Computed values

With r²SCAN, we obtain for cubic Mo$_{3}$Ni [Pm$\bar{3}$m] (in the unit cell of Fe$_{3}$Ni) (remark: doubtful) an average DOS within approximately ±0.2 eV of the Fermi level of 0.547 states/eV per atom.
With PBE, we obtain for hexagonal WC [P-6m2] (at 12 GPa) an average DOS within approximately ±0.2 eV of the Fermi level of 0.141 states/eV per atom, a directionally averaged bare plasma frequency of 3.262 eV, a basal-plane Drude plasma energy ħω_p of 3.286 eV, an intraband plasma energy for polarisation parallel to the c axis of 3.213 eV, a direction-averaged ρλ of 25.45 10⁻¹⁶ Ω m² and a ρλ perpendicular to the c-axis of 24.20 10⁻¹⁶ Ω m².
With PBE+D3(BJ), we obtain for monoclinic Ga$_{3}$AlP$_{3}$As [Cm] ((001)-plane biaxial strain: +3%, cell clamped out of plane) a m$_{h}$* (harmonic average over directions) of 0.173 mₑ.
Calculations on MoTiN2 [C2] with PBE (remark: doubtful: it includes the strain energy of another functional's geometry) yield an E$_{f}$ of -0.95 eV per atom.
With LDA (VWN), we obtain for IrRu3 [Cmmm] (at 4 GPa) an average DOS within approximately ±0.2 eV of the Fermi level of 1.770 states/eV per atom, a mean carrier speed at the Fermi energy of 3.504 10⁵ m/s, a spin polarization near the Fermi level of -5.02 % and a maximum atom-resolved spin moment of 0.480 Bohr magnetons.
With PBEsol, we obtain for Hf3WO8 [P-4m2] an average DOS within approximately ±0.4 eV of the Fermi level of 0.319 states/eV per atom.
Calculations on cubic Ba$_{2}$LiOsO$_{6}$ [Fm$\bar{3}$m] with PBEsol (remark: doubtful: the smearing may have much effect on the result) yield a maximum atom-resolved spin moment of 0.000 Bohr magnetons.
With optB88-vdW, we obtain for monoclinic Al$_{4}$AsN$_{3}$ [Cm] a cell volume per atom of 13.5 Å³/atom.
Calculations on trigonal GaB$_{5}$N$_{5}$As [P3m1] with rev-vdW-DF2 yield a cell volume per atom of 9.5 Å³/atom.
Calculations on rhombohedral SnGe$_{9}$ [R3m] with LDA yield an E$_{f}$ of 0.03 eV per atom.
Calculations on monoclinic Co$_{3}$Ni$_{3}$P$_{2}$As$_{4}$ [Cm] with r²SCAN yield a calculated E$_{g}$ of 0.00 eV.
Calculations on cubic vacancy-ordered double perovskite rubidium hexaiodostannate(IV) with PBE (remark: doubtful: the gap is so narrow that the bands may be crossed or inverted) yield a calculated minimum vertical band gap of 0.144 eV.
Calculations on Ti4CoAl7 [Pmmm] with PBEsol (remark: not the ground state) yield a net spin moment of 0.08 Bohr magnetons per atom.
Calculations on rhombohedral SnGe$_{2}$Si$_{2}$ [R3m] with PBE yield a lattice parameter a of 4.073 Å, a lattice parameter c of 51.13 Å, a ρ of 4.342 g/cm³, an average nearest-neighbour interatomic distance of 2.480 Å, a minimum first-shell distance around Sn of 2.607 Å and a longest Sn–X distance (X = first-shell neighbor) of 2.750 Å.
With LAK, we obtain for monoclinic In$_{2}$GaAlO$_{6}$ [Cm] ((001)-plane biaxial strain: +2%, cell clamped out of plane) a m$_{h}$* (harmonic average over directions) of 2.879 mₑ.
Calculations on tetragonal Ba$_{2}$TiTaO$_{6}$ [P4/mmm] with PBE yield a cell volume per atom of 13.6 Å³/atom.
With LDA, we obtain for tetragonal BaCaF$_{4}$ [P4/mmm] ((001) plane strained biaxially by +1%) a calculated E$_{g}$ of 6.08 eV.
With PBE+D3(BJ), we obtain for tetragonal GaAlP$_{2}$ [P$\bar{4}$m2] an E$_{f}$ of -0.49 eV per atom.
With PBE+D3(BJ), we obtain for tetragonal PF$_{4}$I [P4/nmm] a cell volume per atom of 20.4 Å³/atom.
Calculations on trigonal Ga$_{2}$SbB$_{3}$As$_{6}$ [P3m1] with PBE+D2 yield an average DOS within approximately ±0.4 eV of the Fermi level of 0.404 states/eV per atom.
With PBE, we obtain for cubic strontium dichloride (+2.25% shear, axes [110] and [001]) a minimum optical phonon frequency ω$_{min}$ at the Γ point (imaginary modes negative) of 121.7 1/cm, an ε$_{∞}$ (isotropic average) of 2.884 and a polarization-averaged long-wavelength refractive index of 1.698. As measured, unstrained SrCl2 (Fm-3m) has a refractive index of 1.6. As measured, unstrained SrCl2 (fluorite, Fm-3m) has an electronic permittivity of 2.72.
With PBE, we obtain for orthorhombic MgCdPCl [Pmm2] an E$_{f}$ of -0.74 eV per atom.
With PBE, we obtain for tetragonal Ba$_{2}$ZrTiO$_{6}$ [P4/mmm] ((001) plane strained biaxially by +1%) an elastic strain energy of 2.534 meV per atom and a half-trace of the in-plane stress tensor (compression negative) of 3.038 GPa.
With PBE, we obtain for orthorhombic In$_{4}$SbBi$_{3}$ [Pmma] (Pmma configuration, 50% heteroatomic pairs) an E$_{rel}$ (reference: Pmma ordering, 25% unlike pairs) of 1.082 meV per atom.
With MACE-MPA-0 (machine-learned potential), we obtain for tetragonal TiSi$_{3}$C$_{4}$ [P$\bar{4}$m2] an E$_{f}$ of -0.15 eV per atom.
Calculations on Li2CoNiO4 [I-4m2] with PBEsol yield a cell volume per atom of 8.0 Å³/atom.
With LDA, we obtain for tetragonal lead(II) zirconate (PbZrO$_{3}$) [P4mm] (in the unit cell of PbTiO$_{3}$) a m$_{h}$* (harmonic average over directions) of 0.423 mₑ.
With PBE, we obtain for cubic Ca$_{2}$SbPO$_{6}$ [Fm$\bar{3}$m] (at 12 GPa) a cell volume per atom of 11.4 Å³/atom.
With PET-OMAD-S (machine-learned potential), we obtain for ScInO3 [R3c] (-3% biaxial strain in the (0001) plane) a minimum optical phonon frequency ω$_{min}$ at the Γ point (imaginary modes negative) of 142.0 1/cm.
Calculations on zinc blende gallium monoarsenide (+3% shear, axes [110] and [001]) with PBE+D3 yield a calculated minimum vertical band gap of 0.187 eV. As measured, unstrained GaAs (cubic, F-43m) has a band gap of 1.42 eV (direct).
With PW91, we obtain for trigonal zirconium(IV) telluride (ZrTe$_{2}$) [P$\bar{3}$m1] ((0001) plane strained biaxially by +2%) an average DOS within approximately ±0.2 eV of the Fermi level of 0.308 states/eV per atom and a mean carrier speed at the Fermi energy of 4.735 10⁵ m/s.
Calculations on tetragonal CuZrWO$_{6}$ [P4$_{2}$nm] ((110) plane strained biaxially by +1%) with PET-OMat-S (machine-learned potential) yield a cell volume per atom of 12.2 Å³/atom.